First-principles data

[r²SCAN+rVV10] strontium aluminum arsenide Sr3Al2As4 (C2/c), for T = 600 K: κL,a = 1.1 W m⁻¹ K⁻¹, κL,b = 1.2 W m⁻¹ K⁻¹, κL along c = 0.92 W m⁻¹ K⁻¹
[DFT (r2SCAN)] BaPbGeO4 (P212121), for T = 300 K: κL,a = 1.3 W m⁻¹ K⁻¹, κL,b = 1.1 W m⁻¹ K⁻¹, κL along c = 1.5 W m⁻¹ K⁻¹
[DFT (r2SCAN)] NiScON (P4/mmm), for T = 300 K: phonon thermal conductivity (κph) = 23 W m⁻¹ K⁻¹, isotopically pure lattice thermal conductivity = 23 W m⁻¹ K⁻¹, phonon thermal conductivity for a grain size of 100 nm = 9.8 W m⁻¹ K⁻¹, lattice thermal diffusivity αL = 7.0 mm²/s, isochoric heat capacity Cv = 3.21 MJ/(m³ K), heat-capacity-weighted phonon–phonon linewidth in per cent of frequency = 3.4
[DFT (r2SCAN)] SrSbF5 (Pbcm), at 300 K: phonon thermal conductivity (κph) = 0.96 W m⁻¹ K⁻¹, isotopically pure lattice thermal conductivity = 0.96 W m⁻¹ K⁻¹, phonon thermal conductivity for a grain size of 100 nm = 0.91 W m⁻¹ K⁻¹, lattice thermal diffusivity αL = 0.41 mm²/s, isochoric heat capacity Cv = 2.36 MJ/(m³ K), heat-capacity-weighted phonon–phonon linewidth in per cent of frequency = 7.7
[r²SCAN+rVV10] BTe (R-3m), for T = 300 K: phonon thermal conductivity (κph) = 52 W m⁻¹ K⁻¹, isotopically pure lattice thermal conductivity = 81 W m⁻¹ K⁻¹, phonon thermal conductivity for a grain size of 100 nm = 20 W m⁻¹ K⁻¹, lattice thermal diffusivity αL = 34 mm²/s, isochoric heat capacity Cv = 1.53 MJ/(m³ K), heat-capacity-weighted phonon–phonon linewidth in per cent of frequency = 0.32
[DFT (r2SCAN)] monoclinic Ga2S3 (Cc), at 600 K: κL,a = 3.6 W m⁻¹ K⁻¹, κL,b = 2.9 W m⁻¹ K⁻¹, κL along c = 4.8 W m⁻¹ K⁻¹
[DFT (r2SCAN)] barium hafnium oxide Ba2HfO4 (I4/mmm), for T = 600 K: phonon thermal conductivity (κph) = 2.3 W m⁻¹ K⁻¹, isotopically pure lattice thermal conductivity = 2.3 W m⁻¹ K⁻¹, phonon thermal conductivity for a grain size of 100 nm = 1.9 W m⁻¹ K⁻¹, lattice thermal diffusivity αL = 0.97 mm²/s, isochoric heat capacity Cv = 2.37 MJ/(m³ K), heat-capacity-weighted phonon–phonon linewidth in per cent of frequency = 7.6
[DFT (r2SCAN)] bismuth zirconium oxide BiZrO4 (P-1), for T = 600 K: phonon thermal conductivity (κph) = 1.6 W m⁻¹ K⁻¹, isotopically pure lattice thermal conductivity = 1.6 W m⁻¹ K⁻¹, phonon thermal conductivity for a grain size of 100 nm = 1.5 W m⁻¹ K⁻¹, lattice thermal diffusivity αL = 0.54 mm²/s, isochoric heat capacity Cv = 2.93 MJ/(m³ K), heat-capacity-weighted phonon–phonon linewidth in per cent of frequency = 7.0